Calculations on a single Zn-for-Ru substitution in the terminating Al/Ru plane of RuAl(110) with rev-vdW-DF2 yield a Δz of Zn from the topmost clean-surface atoms (positive outward) of 0.18 Å, a Zn displacement from the ideal lattice site of 0.20 Å, a nearest Zn–Al separation of 2.66 Å, a nearest Zn–Ru separation of 2.90 Å, an atoms-in-molecules (AIM) charge of zinc of -0.31 e and a maximum host-atom displacement of 0.11 Å.

With rev-vdW-DF2//r2SCAN+rVV10, we obtain for the ligand transfer F* + SiCl3(CH3) → Cl* + SiFCl2(CH3), which hands Cl to a top Al atom (originally bonded to 2 O and 2 F) on a-Al2O3 with 7.2 F/nm² (A = 1.11 nm² per surface cell) (remark: r2SCAN+rVV10 missed its lab check on barriers; a more strongly bound state lies off this path; one patch of a glass that a learned potential made; the barrier may be largely the molecule's release from another site; the surface is metastable, as it has a lower form) a largest cumulative energy rise from any state to a later one on the reaction and desorption pathway of 0.68 eV.

With CCSD(T)//ωB97X-D3(BJ), we obtain for the gas-phase dissociation SeMe(OSiMe3) → Se(OSiMe3) + CH3 (remark: not checked against measurements) a bond strength (BDE, 0 K) of 2.57 eV.

With HSE06-D3(BJ)//r2SCAN+rVV10, we obtain for the reaction O-H* + ZnEt2 → O-ZnEt* + C2H6 (first ligand exchange) on hydroxylated rutile SnO2(110) with 4.7 terminal OH and 4.7 bridging OH per nm² (lateral cell area of 1.29 nm²) (remark: not checked against measurements; sensitive to the slab's thickness) a reaction energy from separated reactants to separated products of -1.54 eV, a ΔE_rxn from the separated reactants to the separated products, at the most favourable site found of -1.89 eV, a reaction energy to the adsorbed product state, referenced to the separated reactants, before desorption of -1.84 eV and a desorption energy of the gaseous product of 0.31 eV.

With DFT-r2SCAN, we obtain for an O atom (bonded to 1 In, 1 Ga and 2 Zn; 3.15 Å from the defect) at an O vacancy holding one H (charge -1; as H on metal; the missing O was bonded to 3 In and 1 Zn; nearest metals In at 2.0 Å, Zn at 2.4 Å, In at 2.4 Å, In at 2.5 Å and Zn at 2.9 Å) in amorphous In-Ga-Zn oxide (In:Ga:Zn = 2:1:3) (remark: not checked against measurements; a learned potential made the glass; metals trap two of the electrons, and in HSE06 such forms are almost never as stable as charge +1; includes a lasting rearrangement of the glass; without the cell's charged background, about 0.2 eV higher per unit of positive charge; with the core hole its sign may differ) an initial-state O 1s core-level binding energy shift relative to the O average in the defect-free film of -0.17 eV and an O 1s binding energy shift without final-state effects, relative to the same atom in the absence of the defect of 0.08 eV.

With G0W0@ωB97X-D3(BJ)//ωB97X-D3(BJ), we obtain for gaseous Ge(OH)(dmap) (name: (1-dimethylamino-2-propoxo)(hydroxo)germanium) a binding energy of occupied level 1 counted down from the HOMO, degenerate levels counted once of 8.4 eV, a binding energy of occupied level 2 counted down from the HOMO, degenerate levels counted once of 9.6 eV, a binding energy of occupied level 3 counted down from the HOMO, degenerate levels counted once of 10.1 eV, a binding energy of occupied level 4 counted down from the HOMO, degenerate levels counted once of 10.7 eV, a binding energy of occupied level 5 counted down from the HOMO, degenerate levels counted once of 11.3 eV and a binding energy of occupied level 6 counted down from the HOMO, degenerate levels counted once of 12.7 eV.

Calculations on the Cu_Hf defect in tetragonal HfSiO4 [I41/amd, No. 141] (charge +1, spin 2, about C1 symmetry, nucleus: Cu with 5 O at 1.93 to 2.06 Å, part of the defect and with the most spin) with DD-PBE0 on HSE06 geometries (remark: a lower, rearranged state exists) yield a local spin population from Voronoi analysis of 1.084 electrons.

Calculations on the V_Ge–C_Ge complex in Ge-I (at the measured lattice, charge -3, spin 1/2, about Cs symmetry, nucleus: Ge with 4 Ge at 2.45 to 2.49 Å, 3.54 Å from the atom with the most spin, mean of 2 alike) with r2SCAN on HSE06 geometries (remark: the isotropic part lacks core polarization) yield an isotropic component of the germanium-73 hyperfine tensor of -15.4 MHz and a b(⁷³Ge) (hyperfine tensor with A∥ = a + 2b) of -2.75 MHz.

With harmonic transition-state theory on RPBE//rev-vdW-DF2, we obtain for the reaction SiH3N(CH3)2* → N(CH3)2* + SiH3* on Ni-terminated δ-Ni2Si(100) (axes b < a < c) precovered with 13.4 Si per nm² (lateral cell area: 1.05 nm²) (remark: the surface itself rearranges; may be too fast, as any rise to the separated fragments isn't counted; the reactant is unbound in this method, so this means little) a log10 kf(200 °C) in s⁻¹ of 7.5, a log10 kf(300 °C) in s⁻¹ of 8.4 and a log10 kf(400 °C) in s⁻¹ of 9.1.

Calculations on the product complex of the gas-phase protolysis TaH3Cp2 + N2H4 → TaH3(NH2NH)Cp + CpH (multiplicity = 1) with PW6B95-D3(BJ)//ωB97X-D3(BJ) (remark: not checked against measurements) yield a relative enthalpy at 298 K (vs. separated reactants) of 77.8 kJ/mol.

Calculations on the reaction CH3CH(CH3)OH* → CH3CH(CH3)O* + H* on Ru(0001) precovered with 0.6 p-cymene per nm² (1.59 nm² cell, cymene: p-cymene) with harmonic transition-state theory on rev-vdW-DF2 (remark: this method missed its lab check on clean surfaces' barriers; may be too fast, as any rise to the separated fragments isn't counted) yield a log10 kf(200 °C) in s⁻¹ of 8.2, a log10 kf(300 °C) in s⁻¹ of 9.0 and a log10 kf(400 °C) in s⁻¹ of 9.6.

Calculations on a Si dangling bond (backed by three Si, a centre of the Pb family) near the interface of SiO2 on (001)-oriented Si (structure model 3) (0.9 Å into the Si from interface 1, total charge 0, reaction: Si-F → bare Si + F in a nearby bond) with DFT-r2SCAN (remark: one path at one site in one model; more than one step, with one saddle converged; a lower spin state wasn't relaxed; not checked against measurements) yield an activation barrier in the forward direction of 2.85 eV and a reverse activation energy of 1.13 eV.

Calculations on reacted SiMe2Cl2 (split into C2H6ClSi (on O) and Cl (on Hf)) on amorphous HfO2 bearing 6.7 OH groups per square nanometer (at a coverage of 0.84/nm²) with r2SCAN on r2SCAN+rVV10 geometries (remark: one small patch, and a learned potential made the glass; other products may be lower) yield an adsorption-induced vacuum level shift ΔE_vac (relative to the surface without adsorbate) of 0.46 eV.

With harmonic transition-state theory on rev-vdW-DF2, we obtain for the reaction IrCp(CO)2* + H* → Ir(CO)2* + CpH* on Ir(211) precovered with 5.5 H per nm² (lateral cell area: 1.82 nm²) (remark: this method missed its lab check on clean surfaces' barriers; an adsorbate's ring lies on the surface, and has nearly left its metal; the barrier may be too low, as DFT didn't follow the whole path; only an estimate, as no saddle converged; may be too fast, as any rise to the separated fragments isn't counted) a log10 of the forward reaction rate per site in s⁻¹ at unit coverages and 200 °C of 3.0, a log10 of the forward reaction rate per site in s⁻¹ at unit coverages and 300 °C of 4.9 and a log10 of the forward reaction rate per site in s⁻¹ at unit coverages and 400 °C of 6.2.

Calculations on the band of the rock of CH3 bonded to C (mixed with the C-C stretch of CH3 bonded to C; 2 modes per cell) at the reacting site after the step O-H* + Ru(EtCp)(dmpd) → O-Ru(EtCp)* + Hdmpd (dmpd = 2,4-dimethylpentadienyl) on Q³ α-cristobalite SiO2(101) surface (4.9 SiOH nm⁻²) (A_cell = 1.6 nm²) with r2SCAN+rVV10 (remark: such values missed their lab check in r2SCAN+rVV10; the product may have lower forms) yield an intensity-weighted centroid of the harmonic frequencies of 1077 cm-1 and a harmonic freq. (deuterated, H → D) of 889 cm-1.

With PBEsol on HSE06 geometries, we obtain for the N_O–C_O complex in monoclinic ZrO2 [P21/c, No. 14] (charge 0, spin 1/2, on the O site with 4 Zr at a mean 2.21 Å and the O site with 3 Zr at a mean 2.09 Å, about C1 symmetry, nucleus: Zr with 5 O at 2.03 to 2.46 Å, 1 C at 2.13 Å and 1 N at 2.15 Å, 2.15 Å from the atom with the most spin) (remark: this charge is never the stable one; the isotropic part is numerically unsure by about 3 MHz; the isotropic part lacks core polarization) an isotropic ⁹¹Zr HFCC of 9.65 MHz.

With r2SCAN+rVV10//rev-vdW-DF2, we obtain for SiH3CH3(ads) → CH3(ads) + SiH3(ads) on NbSi2(10-12) (Si termination, Nb precoverage 16.9 nm⁻²) (lateral cell area: 1.53 nm²) (remark: the same calculation in rev-vdW-DF2 missed its lab check on clean surfaces' barriers; the surface itself rearranges; the layer rearranges into a lower form than its reference; the layer is metastable; only an estimate, as no saddle converged) an apparent activation energy relative to the gas-phase reactant of -2.16 eV.

Calculations on the N_O–Al_Zr complex in ZrHfO4 [Pc, No. 7] (spin-1/2 center of approximate C1 symmetry in the -1 charge state, on the O site bonded to 1 Hf and 2 Zr (mean bond length 2.11 Å), polar o-phase, Hf and Zr ordered on alternate (001) planes) with DD-PBE0 on HSE06 geometries yield a spin population summed over all Al atoms of 0.00 electrons, a spin population summed over all Hf atoms of 0.00 electrons, a spin population summed over all N atoms of 0.86 electrons, a spin population summed over all O atoms of 0.15 electrons and a spin population summed over all Zr atoms of -0.01 electrons.

With r2SCAN-D4//ωB97X-D3(BJ), we obtain for the product complex for the gas-phase ligand-exchange reaction Nb(C2H5)F4 + Zn(C2H5)2 → Nb(C2H5)2F3 + Zn(C2H5)F (multiplicity = 1) (remark: not checked against measurements) a relative enthalpy at 298 K (vs. separated reactants) of -35.5 kJ/mol.

With RPBE-D3//r2SCAN+rVV10, we obtain for adsorbed SiH3(NiPr2) on fluorinated bixbyite-phase Y2O3(111) with a bridging F density of 3.1 nm⁻² (intact molecule, surface coverage 0.52 nm^-2) (remark: not checked against measurements) an E_slab+ads − E_slab − E_ads,free of -0.85 eV.

Calculations on thermally activated ALD of HfSi on the (210) plane of HfSi terminated by silicon (cell edges a > c > b), dosing HfF4 and then SiH3CH3 (doses: 10 Pa for 2 s then 100 Pa for 10 s, with 5 s purges) with a mean-field microkinetic model on rev-vdW-DF2 (worse than guessing on published processes) (remark: this model missed its lab check; saturation is unsure, as dense layers rebuild the surface; no growth of HfSi, with solid SiC favoured; that may be false, as this functional puts deposition too far uphill) yield a net areal density of Hf atoms added per cycle at 300 °C of 0.00 atoms/nm² and a net areal density of Si atoms added per cycle at 300 °C of 0.00 atoms/nm².

With r2SCAN+rVV10, we obtain for the removal of one surface atom as SiCl4(g) on 4H-SiC(000-1), with one H on each top C atom, after replacing 6.1 H per nm² by Cl (0.98 nm² cell) (remark: not checked against measurements; an upper bound; on the hexagonally stacked one of this polytype's two terraces) a removal energy at the easiest site found, with any ligands taken from the surface of 3.44 eV.

With r2SCAN-D4//ωB97X-D3(BJ), we obtain for the gas-phase ligand-exchange reaction IrH3F3 + AlH3 → IrH4F2 + AlH2F (remark: not checked against measurements; the saddle lies below the separated products; a species has a lower, rearranged form; strong spin-orbit coupling is left out; a species is a high-lying quartet, not what would really form) an enthalpy of activation at 298 K relative to the separated reactants on the quartet path of -247.4 kJ/mol.

With harmonic transition-state theory on rev-vdW-DF2, we obtain for the reaction Ni(CH3CH(CH2)CH3)Cl* → Ni(CH3C(CH2)CH3)Cl* + H* on Al-terminated Ni2Al3(10-11) (remark: this method missed its lab check on barriers; the barrier may be too low, as DFT didn't follow the whole path) a log10 kf(200 °C) in s⁻¹ of 10.1, a log10 kf(300 °C) in s⁻¹ of 10.6, a log10 kf(400 °C) in s⁻¹ of 10.9 and a log10 of the backward rate constant in site⁻¹ s⁻¹ at 300 °C and unit coverages of 8.9.